Simulation summary

When a Si dangling bond (backed by three Si) with B in place of the Si near the interface of Al2O3 on Si(001) (0.9 Å into the Si from interface 1, the upper (001) face of Si against Al2O3) is calculated with HSE06 hybrid DFT (remark: one site in one model; one charge is only metastable; this method missed its lab check), the transition level above valence band of Si (-1/-2) is 1.48 eV.